DFT results

PET-OMat-S (machine-learned potential) gives ordered Cr4In0.5Ga0.5 (P4/m) (+1.5% [110]/[001] shear strain) a strain-induced change in total energy of 0.782 meV per atom and a τ_shear of 1.317 GPa.
PET-OMAD-S (machine-learned potential) gives Mg2AgAlTe4 (I-42m) ((100)-plane biaxial strain: -1%) a strain-induced change in total energy of 0.801 meV per atom and a mean in-plane normal stress in the tension-positive convention of -0.421 GPa.
PET-OMat-S (machine-learned potential) gives Ta3W3Mo2 (Immm) (uniaxial strain ∥ [001]: +2.4%, transverse dimensions constant) a strain-induced change in total energy of 10.19 meV per atom and a uniaxial stress σ (positive in tension) of 7.938 GPa.
SevenNet-0 (machine-learned potential) gives MoPt3 (Pm-3m) (+1.5% biaxial strain in the (001) plane, other dimensions held) a strain-induced change in total energy of 10.77 meV per atom and a mean in-plane normal stress in the tension-positive convention of 6.969 GPa.
r²SCAN predicts that Cd5Zn2Se3Te4 (R3m) (+2.25% [1-100]/[11-20] shear strain) has a strain-induced change in total energy of 0.944 meV per atom and a τ_shear of 0.440 GPa.
r²SCAN gives TlCu2InCl6 (R-3) (-0.75% uniaxial strain parallel to [11-20]) a strain-induced change in total energy of 0.054 meV per atom and a uniaxial stress σ (positive in tension) of -0.078 GPa.
PET-OMat-S (machine-learned potential) gives Ba2SrAl2SnO9 (P-3m1) ((0001)-plane biaxial strain: +0.75%) a strain-induced change in total energy of 1.270 meV per atom and a mean in-plane normal stress in the tension-positive convention of 2.099 GPa.
PET-OMat-S (machine-learned potential) gives β-NbPt3 ((010)-plane biaxial strain: -1.2%) a strain-induced change in total energy of 6.267 meV per atom and a mean in-plane normal stress in the tension-positive convention of -5.218 GPa.
r²SCAN predicts that In3GaAl4SbAs7 (Pm) (+3.6% biaxial strain in the (100) plane) has a strain-induced change in total energy of 22.25 meV per atom and a mean in-plane normal stress in the tension-positive convention of 3.740 GPa.
r²SCAN predicts that Ba3SrMg4 (P4/mmm) (+1.5% uniaxial strain along [001]) (remark: doubtful) has a strain-induced change in total energy of 0.646 meV per atom.
Tersoff (force field) gives zinc-blende GaN (F-43m) (-2.4% uniaxial strain along [110], other dimensions held) a strain-induced change in total energy of 7.458 meV per atom and a uniaxial stress σ (positive in tension) of -8.855 GPa.
PET-MAD-S 1.6 (machine-learned potential) gives Pb5HgS6 (C2/m) (-0.8% biaxial strain in the (001) plane) a strain-induced change in total energy of 0.780 meV per atom and a mean in-plane normal stress in the tension-positive convention of -0.610 GPa.
PET-OMAD-S (machine-learned potential) predicts that Mg6Rh2Pt (P-3m1) ((0001)-plane biaxial strain: +2%) has a strain-induced change in total energy of 7.723 meV per atom and a mean in-plane normal stress in the tension-positive convention of 3.609 GPa.
GFN1-xTB (tight binding) predicts that CSi5 (C222) ((010)-plane biaxial strain: +1.5%) has a strain-induced change in total energy of 4.048 meV per atom and a mean in-plane normal stress in the tension-positive convention of 2.389 GPa.
r²SCAN gives Ti5Mo4 (P-3m1) ((10-10)-plane biaxial strain: -2.4%) (remark: doubtful) a strain-induced change in total energy of 14.17 meV per atom.
PBEsol predicts that Sr6AsP2At3 (C2/m) (+2% uniaxial strain along [100]) has a strain-induced change in total energy of 2.050 meV per atom and a uniaxial stress σ (positive in tension) of 0.970 GPa.
PET-OMat-S (machine-learned potential) gives UGe2 (Cmmm) ((100) biaxial strain, ε_∥ = +4.5%, ε_⊥ = 0) a strain-induced change in total energy of 44.17 meV per atom and a mean in-plane normal stress in the tension-positive convention of 7.072 GPa.
MACE-MPA-0 (machine-learned potential) predicts that Sc2Ti2Ni7Pd5 (I-42m) ((001)-plane biaxial strain: +3%) has a strain-induced change in total energy of 16.66 meV per atom and a mean in-plane normal stress in the tension-positive convention of 6.091 GPa.
Tersoff (force field) gives GeSi7 (Cm) (+1.6% biaxial strain in the (010) plane, other dimensions held) a strain-induced change in total energy of 7.156 meV per atom and a mean in-plane normal stress in the tension-positive convention of 3.417 GPa.
PET-OMAD-S (machine-learned potential) gives Mg3MoN3 (Cmcm) (-0.8% biaxial strain in the (001) plane) (remark: doubtful: it relaxed to a cell whose proportions differ from the given one's by over 8%) a strain-induced change in total energy of -1.233 meV per atom and a mean in-plane normal stress in the tension-positive convention of -2.033 GPa.
SevenNet-0 (machine-learned potential) gives NiO (Fm-3m) ((001)-plane biaxial strain: +0.8%) (remark: not the ground state) a strain-induced change in total energy of 1.006 meV per atom and a mean in-plane normal stress in the tension-positive convention of 2.134 GPa.
r²SCAN predicts that La2AsN (P4/mmm) (-1.2% uniaxial strain parallel to [110]) has a strain-induced change in total energy of 2.006 meV per atom and a uniaxial stress σ (positive in tension) of -2.130 GPa.
MACE-MPA-0 (machine-learned potential) gives ordered AlP0.5As0.5 (Pmn21) (+2.4% uniaxial strain parallel to [010]) a strain-induced change in total energy of 4.186 meV per atom and a uniaxial stress σ (positive in tension) of 2.584 GPa.
MACE-MPA-0 (machine-learned potential) predicts that Cd2InSbO6 (R3) (uniaxial strain ∥ [0001]: +2.25%, transverse dimensions constant) has a strain-induced change in total energy of 3.432 meV per atom and a uniaxial stress σ (positive in tension) of 3.702 GPa.